Calculated properties

We ran transition-state theory on optB88-vdW//r²SCAN+rVV10 on the reaction O-H* + Hf(NMe2)4 → O-Hf(NMe2)3* + HNMe2 (Hf(NMe2)4 = tetrakis(dimethylamido)hafnium) on hydroxylated monoclinic HfO2(-111) surface with 2.3 terminal and 2.3 bridging OH groups per nm² (1.31 nm² cell, gas at 10 Pa) (remark: r2SCAN+rVV10 missed its lab check on sticking probabilities) and found that its Arrhenius activation energy for reaction from the adsorbed state (250 °C) is 0.22 eV, its common logarithm of the forward reaction rate coefficient (per second, from the adsorbed state) at 250 °C is 10.6, its log10(k_−1/s⁻¹) for the reverse step at 250 °C is 10.5 and its log10 of the fraction of impinging molecules that react at 250 °C is 0.0.
We ran RPBE on r²SCAN geometries on Sn migration by the vacancy mechanism in CuAl2 (I4/mcm) (on Al's site, paired with a vacancy of Al) (remark: not checked against measurements; an upper bound; activation energies built on it missed their lab check) and found that its migration barrier within the (110) plane is 0.73 eV, its Em (3D), upper bound is 0.96 eV and its maximum saddle-point energy of the dopant-moving jumps, with the lowest dopant–vacancy pair as zero is 0.64 eV.
When (B, H) co-doped anatase TiO2 (1 B_Ti + 1 H_i in 8 f.u.) (lowest arrangement found, stress-free, space group P1, the ideal anatase cell's axes a ≤ b) is calculated with PBEsol (remark: not checked against measurements), the a is 3.767 Å, the length of lattice vector b is 3.778 Å, the lattice parameter c is 9.545 Å, the volume per formula unit is 33.93 Å^3 and the maximum lattice angle deviation from 90° is 1.8 degrees.
We ran r2SCAN on an interstitial O2 molecule in amorphous In-Ga-Zn oxide (In:Ga:Zn = 1:1:2) (at a site beside a void where it rests at charge 0 as a triplet O2 molecule, with O bonded to no metal, and O bonded to no metal, Fermi level at the conduction band minimum, against O2 gas) (remark: a learned potential made the glass; not checked against measurements, and a related check on crystals missed; without dispersion; one site in one model) and found that its formation energy at charge 0 is 0.12 eV, its formation energy at charge -1 is 0.00 eV and its formation energy at charge -2 is -0.17 eV.
We ran DD-RSH-CAM on As on the Si site (AsSi) in FeSi-type RuSi (P213) (remark: an unsure finite-size correction; spin-orbit coupling matters here, and is left out; a less sure level; this method missed its lab check) and found that its (+1/0) defect level above the top of the valence band is 0.30 eV and its (+1/0) defect level below the bottom of the conduction band is 0.16 eV.
When an In atom (bonded to 6 O; 3.48 Å from the defect) at interstitial H (charge -1; as H on metal; nearest metals Zn at 1.7 Å, In at 2.0 Å, Ga at 2.7 Å, In at 3.2 Å and In at 3.3 Å) in In-Ga-Zn oxide (amorphous, 2:1:1 metal atomic ratio) is calculated with r2SCAN (remark: such values missed their lab check, which had only other elements; a learned potential made the glass; usually not the lowest form at this charge), the QCC C_Q for In-115 is 101 MHz and the EFG tensor asymmetry is 0.51.
When an H atom (of a hydroxyl; nearest O at 0.972 and 2.32 Å; its O has In at 2.13 Å (which has 6 O), Ga at 2.20 Å (5 O), In at 2.25 Å (5 O)) at interstitial H (charge +1; as a hydroxyl; nearest metals In at 2.8 Å, Ga at 2.9 Å, In at 2.9 Å, In at 3.1 Å and In at 3.1 Å) in amorphous In-Ga oxide (In:Ga = 3:1) is calculated with LAK on r²SCAN geometries (remark: such values missed their lab check, which had only other elements; a learned potential made the glass; includes a lasting rearrangement of the glass), the NQCC C_Q for ²H is 0.280 MHz and the EFG tensor asymmetry is 0.01.
When the gas-phase reaction BMe2(tBu) → BMe2 + tBu is calculated with PBE0-D3(BJ), the B-C bond distance to the departing ligand in the reactant complex is 1.590 Å, the total bond order to the leaving ligand (Wiberg-Mayer analysis) is 0.94, the relaxed force constant of the bond that breaks is 331 N/m, the atoms-in-molecules (AIM) charge on the leaving ligand in the reactant is -0.65 e and the ΔE_elec for dissociation into unrelaxed fragments is 435 kJ/mol.
When one CO molecule in hydrogenated amorphous silicon carbon nitride (SiCN:H) with 21 at.% H (model composition Si46N32C26H28) is calculated with r²SCAN+rVV10 (remark: not checked against measurements; the glass is a bond-switching model; for the intact gas, which may also react with the glass; may be too low, as a cell with no path isn't counted; in some cells the gas reacts beyond the saddle), the median Ea for permeation (highest transition state on the easiest route through the glass vs. the free gas, n = 3 cells) is 1.38 eV and the E_perm incl. ZPE (top of easiest path through the glass vs. free gas, median of 3 cells) is 1.45 eV.
When F occupying the oxygen site in amorphous 3:2:1 In-Ga-Zn oxide is calculated with HISS (remark: a learned potential made the glass; not checked against measurements), the standard deviation σ of the site-resolved reaction energies for filling oxygen vacancies of charge 0 from ½F2 to give defects of charge +1 with the Fermi level at the bottom of the conduction band is 0.38 eV and the standard deviation σ of the site-resolved reaction energies for filling oxygen vacancies of charge +2 from ½F2 to give defects of charge +1 with the Fermi level at the bottom of the conduction band is 0.32 eV.
We ran r²SCAN on r²SCAN+rVV10 geometries on the reaction Si-N + H2 → Si-H + H-N of one molecule with one Si-N bond in silicon-rich a-SiN:H ([H] = 13 at.%, cell composition Si52N56H16) (at one 1.79 Å bond picked as typical, with the attacked Si bonded to 1 H, 2 N and 1 Si, and the leaving N to 3 Si at angles of 108° and 115° to the bond) (remark: barely checked against measurements; the glass is a bond-switching model; other bonds change too; probably about 0.2 eV too low, to judge by coupled cluster on molecules) and found that its energy of the activated complex relative to the free gas and the bare glass is 2.62 eV and its energy barrier relative to the most stable pre-reaction complex at the bond is 1.92 eV.
We ran r2SCAN on cubic GaAs (F-43m) (under a constant hydrostatic pressure of 8 GPa, in tension along [111], other stresses relaxed, stress and strain counted from the hydrostatic state) and found that its transverse strain along [1-10] at 15% tensile strain is -2.5 %, its transverse strain along [1-10] at 17.5% tensile strain is -2.7 %, its transverse strain along [1-10] at 20% tensile strain is -2.8 %, its transverse strain along [1-10] at 21.4% tensile strain is -2.9 %, its transverse strain along [1-10] at 22.5% tensile strain is -3.0 % and its transverse strain along [1-10] at 23.8% tensile strain is -3.0 %.
When the reaction SiH3CH3(g) → SiH3* + CH3* (dissociative adsorption) at two bonded surface atoms (bare Si and bare Si) on H/Si(110) surface, H-covered everywhere but the reaction site (1.25 nm² cell) is calculated with transition-state theory on RPBE//r²SCAN+rVV10 (remark: r2SCAN+rVV10 missed its lab check on barriers), the common logarithm of the barrier-crossing frequency per free site, in s⁻¹, from the gas at 1 Torr and 400 °C is -10.1, the common logarithm of the barrier-crossing frequency per free site, in s⁻¹, from the gas at 1 Torr and 600 °C is -7.4, the common logarithm of the barrier-crossing frequency per free site, in s⁻¹, from the gas at 1 Torr and 800 °C is -5.7 and the common logarithm of the barrier-crossing frequency per free site, in s⁻¹, from the gas at 1 Torr and 1000 °C is -4.5.
We ran r²SCAN+rVV10 on rescaled rev-vdW-DF2 geometries on inward diffusion of O at the Si-terminated MnP-type RhSi(011) surface (axes b < a < c, 1.3 O atoms/nm², from its most stable site up to 2.15 Å deep to that 2.15 to 4.3 Å deep) (remark: not checked against measurements) and found that its overall activation energy (no ZPE) is 0.39 eV.
When the etch step (*CH2)(*O)2SiF + HF(g) + NH3(g) → (*O)2SiF2 + *CH3 + NH3(g) (HF breaking the Si-C back bond, with NH3 as the proton's relay; CH2 in place of one of the site's O neighbours) on α-cristobalite SiO2(101) with 4.9 ≡Si-OH per nm² (one OH per surface Si bearing it) (1.63 nm² cell) is calculated with r²SCAN+rVV10, the r(Si–F) for the newly formed bond, product is 1.56 Å and the r(C–H) for the newly formed bond, product is 1.09 Å.
When orthorhombic antipolar ZrO2 (space group No. 61, Pbca) containing scandium on 6.25% of its cation sites and charge-balancing oxygen vacancies on 1.56% of its O sites (clamped to the polar phase's (111) plane at -1% biaxial strain, in its own lowest orientation, one quasi-random Zr30Sc2O63 cell) is calculated with PBEsol (remark: not checked against measurements), the shortest lattice parameter of the pseudocubic cell is 5.006 Å, the intermediate pseudocubic lattice parameter is 5.073 Å and the longest pseudocubic lattice parameter is 5.218 Å.
We ran HSE06 on r²SCAN geometries on an In atom (bonded to 6 O; to 5 O without the defect; 3.36 Å from the defect) at an O vacancy (charge +2; the missing O was bonded to 1 In, 1 Ga and 1 Zn; nearest metals Zn at 2.0 Å, Ga at 2.3 Å, In at 2.5 Å, Ga at 3.1 Å and Ga at 3.3 Å) in am-InGaZnO4 (remark: such values missed their lab check, which had only other elements; a learned potential made the glass) and found that its QCC C_Q for In-115 is 133 MHz.
When K_i in amorphous Ga2O3 (charge +1, mean over cells) is calculated with HSE06 on r²SCAN geometries (remark: not checked against measurements; a learned potential made the glass; a lower path may be missing), the migration barrier over 10 Å from the lowest-energy site is 3.59 eV.
When the thermal ALD process for NiSi2 with Ni(CO)4 as the first precursor and SiH3N(CH3)2 as the second reactant on Si-terminated NiSi2(111) (doses: 10 Pa for 2 s then 100 Pa for 10 s, with 5 s purges) is calculated with a mean-field microkinetic model on RPBE//rev-vdW-DF2 (worse than guessing on published processes) (remark: this model missed its lab check; growth from the precursor alone may be false; the model has no sink for the precursor's carbon, so any that stays limits growth; no growth of NiSi2; that may be false, as this functional puts deposition too far uphill), the net Ni GPC at 400 °C is 0.00 atoms/nm² and the net Si GPC at 400 °C is 0.00 atoms/nm².
When a metal with a share of the trapped electrons at an O vacancy (charge 0) in amorphous ternary oxide containing indium and zinc in a mole ratio of 1 to 3 is calculated with r2SCAN (remark: such values missed their lab check, which had only other elements; a learned potential made the glass; most sites may ionize in a larger cell; some sites include a lasting rearrangement of the glass), the average magnitude of C_Q = e²qQ/h for ¹¹⁵In over 14 sites where the species is In is 196 MHz, the unsigned quadrupolar coupling C_Q of the ¹¹⁵In nucleus, lowest value among 14 sites where the species is In is 109 MHz, the largest ¹¹⁵In NMR quadrupolar coupling magnitude C_Q among 14 sites where the atom in question is indium is 291 MHz, the site-to-site variation in the absolute ¹¹⁵In quadrupole coupling constant C_Q (1σ, 14 indium sites) is 52 MHz, the average absolute ¹¹⁵In quadrupole coupling constant C_Q for the 10 sites where In is bonded to 4 O is 192 MHz and the average absolute ¹¹⁵In quadrupole coupling constant C_Q for the 3 sites where In is bonded to 5 O is 185 MHz.
When the rupture of the Si–N linkage of the Si(NH2)2-NH moiety in a ring-shaped silicon nitride model cluster, Si(NH2)2NH(SiH2NH)2, by HF in water (3 further explicit waters, etchant at 1 mol/L, associative path) is calculated with ωB97M-V/SMD//B3LYP-D4 (remark: this method missed its lab check), the Gibbs free energy of the fourth intermediate (adduct) relative to the separated reactants at 25 °C is -7.3 kJ/mol and the ΔGPC relative to isolated reactants (T = 25 °C) is -83.9 kJ/mol.
We ran r²SCAN+rVV10 on a shorted capacitor of tetragonal (P4mm) PbZr0.5Ti0.5O3 (001) between NiO2-ended LaNiO3(001) electrodes (17 cation planes thick, ending in PbO, ordered alloy, cubic perovskite LaNiO3 strained to fit the film, abrupt single-domain model) (remark: not checked against measurements; the electrode is strained by up to 5.1%; carriers spilled into the film in r2SCAN+rVV10, so barriers and fields reflect a pinned band edge, not the interface) and found that its out-of-plane polarisation at the film centre normalised to the bulk value is 88 %.
We ran rev-vdW-DF2 on Co(CO)3 on Si-precovered (16.1 nm⁻²), Si-terminated CoSi2(111) (1.12 nm² cell) (remark: this method missed its lab check on clean surfaces) and found that its E_form using solid Co and CH4, H2O and H2 gases as references is 5.12 eV.
When a Cl atom (bonded to Zr, and to 2 Ru of the surface; one of 2 alike) of intact adsorbed ZrCl4 on pristine Ru(0001) (coverage 0.99 per nm²) is calculated with PBEsol ΔSCF on r²SCAN+rVV10 geometries (remark: not checked against measurements), the Cl 2p3/2 CLS vs. Zr-bonded Cl in gas-phase ZrCl4 (WF of the adsorbate-free surface added) is -1.76 eV.
We ran r²SCAN+rVV10 on one H2 molecule in Al2O3 in non-crystalline form (at one cell's lowest site, centred 2.08 Å from the nearest atom of the undisturbed glass, closest contact H to O 2.00 Å, at rest) (remark: a learned potential made the glass) and found that its guest harm. vib. freq. (highest, glass fixed) is 4110 1/cm, its 2nd highest harmonic eigenfrequency of the guest with the glass immobilised is 960 1/cm, its 3rd highest harmonic eigenfrequency of the guest with the glass immobilised is 780 1/cm, its 4th highest harmonic frequency of the guest (host atoms fixed) is 620 1/cm, its 5th highest harmonic frequency of the guest (host atoms fixed) is 510 1/cm and its 6th highest harmonic frequency of the guest (host atoms fixed) is 430 1/cm.
We ran CCSD(T)//ωB97X-D3(BJ) on the gas-phase dissociative ionization e⁻ + SiH2(OMe2) → SiH2⁺ + Me2O + 2 e⁻ (remark: not checked against measurements) and found that its thermochemical onset at 0 K is 9.93 eV.
When tetragonal ZrGeTe (P4/nmm) (r2SCAN structure) is calculated with r2SCAN, the ballistic conductance per unit area across the (001) plane is 0.0742 ×10¹⁵ S/m², the ballistic conductance per unit area across the (100) plane is 0.302 ×10¹⁵ S/m², the ballistic conductance per unit area across the (110) plane is 0.279 ×10¹⁵ S/m², the ballistic conductance per unit area across the (101) plane is 0.286 ×10¹⁵ S/m² and the ballistic conductance per unit area across the (111) plane is 0.271 ×10¹⁵ S/m².
When cleavage of the Si–O bond in Si(CH3)(OH)2-OSi(OH)3, a molecular model of low-k organosilicate glass, by aqueous H3PO4 (3 further explicit waters, etchant at 1 mol/L, associative path) is calculated with r²SCAN-D4/SMD//B3LYP-D4 (remark: this method missed its lab check), the Gibbs energy of activation at 25 °C taken as the largest increase from the reactants or any preceding minimum is 75.1 kJ/mol and the per-bond log10 TST rate (rate in s⁻¹) for 1 M etchant at T = 25 °C is -0.4.
When a polar Pca2_1 Hf0.5Zr0.5O2(001) slab between the (111) faces of two gold electrodes shorted together (8 cation planes thick, ordered alloy, fcc Au strained to fit the film, abrupt single-domain model, polarization counted from cubic fluorite) is calculated with RPBE on r²SCAN+rVV10 geometries (remark: not checked against measurements; an electrode reconstructed), the normal component of the electric field within the film (negative if directed against the polarisation) is -0.3 MV/cm.
We ran PBEsol on r²SCAN geometries on Ru_i in amorphous HfO2 (charge +4, Fermi level at mid-gap, mean over cells' lowest sites) (remark: not checked against measurements; a learned potential made the glass; this method may prefer other sites) and found that its incorporation energy with respect to bulk Ru is 4.49 eV and its E_sol (ref. free Ru atom) is -3.28 eV.
We ran harmonic transition-state theory on optB88-vdW//rev-vdW-DF2 on the reaction MoCp(CO)2* → Mo(CO)2* + (Cp)* on Mo(110) precovered with 11.4 O per nm² (1.75 nm² cell) (remark: the same calculation in rev-vdW-DF2 missed its lab check on clean surfaces' barriers; the layer has a lower arrangement that the search missed; the barrier may be far too high, as the path may not begin at the reactant's lowest pose) and found that its log10 of the forward rate constant in s⁻¹ at 200 °C is -23.9, its log10 of the forward rate constant in s⁻¹ at 300 °C is -17.0 and its log10 of the forward rate constant in s⁻¹ at 400 °C is -12.2.
When a Si interstitial defect (Si(i)) in anatase (TiO2) is calculated with HSE06 + a hydrogenic model with r²SCAN's band mass (remark: a lower state may be missing; the host's gap is unsure; this method missed its lab check), the (+4/+3) defect level above the top of the valence band is 3.62 eV, the (+4/+3) defect level below the bottom of the conduction band is 0.07 eV, the (+3/+2) defect level above the top of the valence band is 3.64 eV, the (+3/+2) defect level below the bottom of the conduction band is 0.04 eV, the (+2/+1) defect level above the top of the valence band is 3.67 eV and the (+2/+1) defect level below the bottom of the conduction band is 0.02 eV.